DFT results

* VSiC2 in P3m1, no. 156: DFT (LDA) N(E) within ~0.4 eV of EF 0.550 states/eV per atom, spin polarization around the Fermi energy 8.31 %, largest single-site spin moment (m_max) 0.430 μ_B